Computed values

With HSE06, we obtain for substitutional W on the Si site in 3C-silicon carbide [F-43m, no. 216] (3C polytype, charge +1, spin 1/2, about D2d symmetry, nucleus: Si with 4 C at 1.88 to 1.89 Å, 6.18 Å from the atom with the most spin, mean of 8 alike) (remark: the isotropic part lacks core polarization) a smallest-magnitude principal value of the ²⁹Si hyperfine tensor of -1.89 MHz, a ²⁹Si principal hyperfine coupling constant (intermediate in magnitude) of -1.89 MHz and a largest-magnitude principal component of A(²⁹Si) of -2.34 MHz.